Calculated properties

InGe3As3Se (space group F222), wavelength: 850, thickness: 800, diameter: 10, bias: 2.8, gap: HSE06, bands: hse06 | HSE06, with r2SCAN's spin-orbit correction | calculated band gap in the photodiode: 0.84 eV
rosiaite-type strontium metaantimonate, wavelength: 193, thickness: 2000, diameter: 80, bias: 5, gap: HSE06, bands: semilocal | HSE06, with r2SCAN's spin-orbit correction | calculated band gap in the photodiode: 4.83 eV
NaZn2InTe4 (space group Pmn21), wavelength: 470, thickness: 400, diameter: 20, bias: 0.8, gap: HSE06, bands: semilocal | HSE06, with r2SCAN's spin-orbit correction | calculated band gap in the photodiode: 1.67 eV
Se8S (space group No. 5), wavelength: 580, thickness: 500, diameter: 5, bias: 0, gap: HSE06, bands: semilocal | HSE06, with r2SCAN's spin-orbit correction | calculated band gap in the photodiode: 1.50 eV
Y2SbO8As (space group No. 13), wavelength: 193, thickness: 1000, diameter: 30, bias: 2, gap: HSE06, bands: semilocal | HSE06, with r2SCAN's spin-orbit correction | calculated band gap in the photodiode: 4.92 eV
Zn6Ge5SiAs12 (space group No. 5) | HSE06, with r2SCAN's spin-orbit correction | calculated band gap in the photodiode: 1.12 eV
chalcopyrite SnMgSb2, wavelength: 850, thickness: 1000, diameter: 20, bias: 1, gap: HSE06, bands: hse06 | HSE06, with r2SCAN's spin-orbit correction | calculated band gap in the photodiode: 0.78 eV
WZ gallium arsenide, wavelength: 850, thickness: 600, diameter: 5, bias: 1.2, gap: HSE06, bands: hse06 | HSE06, with r2SCAN's spin-orbit correction | calculated band gap in the photodiode: 1.24 eV
B1 barium selenide, wavelength: 355, thickness: 2000, diameter: 80, bias: 5, gap: HSE06, bands: semilocal, shift: 0.61 | HSE06, with r2SCAN's spin-orbit correction and a shift set by hand (remark: with an input set by hand) | calculated band gap in the photodiode: 3.28 eV
chalcopyrite zinc germanium arsenide, wavelength: 630, thickness: 500, diameter: 5, bias: 0, gap: HSE06, bands: semilocal, shift: 0.16 | HSE06, with r2SCAN's spin-orbit correction and a shift set by hand (remark: with an input set by hand) | calculated band gap in the photodiode: 1.12 eV
GaInLa2O6 (space group No. 14), wavelength: 193, thickness: 2000, diameter: 50, bias: 3, gap: HSE06, bands: semilocal | HSE06, with r2SCAN's spin-orbit correction | calculated band gap in the photodiode: 4.91 eV
Sn2MgO5 (space group No. 36), wavelength: 266, thickness: 1000, diameter: 30, bias: 2, gap: HSE06, bands: semilocal | HSE06, with r2SCAN's spin-orbit correction | calculated band gap in the photodiode: 3.69 eV
ullmannite-type IrSbS, wavelength: 405, thickness: 500, diameter: 20, bias: 1.2, gap: HSE06, bands: semilocal | HSE06, with r2SCAN's spin-orbit correction | calculated band gap in the photodiode: 2.08 eV
Ge3Si (space group P3m1), wavelength: 940, thickness: 600, diameter: 5, bias: 1.2, gap: HSE06, bands: hse06, shift: 0.2 | HSE06, with r2SCAN's spin-orbit correction and a shift set by hand (remark: with an input set by hand) | calculated band gap in the photodiode: 0.77 eV
AlGe8Sb (space group No. 44) | HSE06, with r2SCAN's spin-orbit correction | calculated band gap in the photodiode: 0.53 eV
magnesium orthotellurate (space group No. 148), wavelength: 193, thickness: 1200, diameter: 40, bias: 3, gap: HSE06, bands: semilocal | HSE06, with r2SCAN's spin-orbit correction | calculated band gap in the photodiode: 5.11 eV